chlorinated α-Al2O3(0001), with 5.1 terminal Cl and 5.1 bridging OH per nm², recoil ejection of AlCl from the surface, kick along the outward normal to the group fragment of 1 Al and 1 Cl as a whole, which has 3 Al-O bonds to the surface and whose Al lies 2.09 Å below the highest atom, 1.37 nm² cell at 0 K, one trajectory after a recoil of 20.64 eV / r²SCAN molecular dynamics / greatest force pulling the fragment of 1 Al and 1 Cl back 7.81 eV/Å / rise of the fragment of 1 Al and 1 Cl at the greatest force 1.12 Å / angle of its flight from the normal (as the fragment of 1 Al and 1 Cl comes clear) 3 degrees / kinetic energy of its lateral motion (as the fragment of 1 Al and 1 Cl comes clear) 0.02 eV / kinetic energy of its rotation and vibration (as the fragment of 1 Al and 1 Cl comes clear) 0.04 eV / kinetic energy of the slab (as the fragment of 1 Al and 1 Cl comes clear) 1.40 eV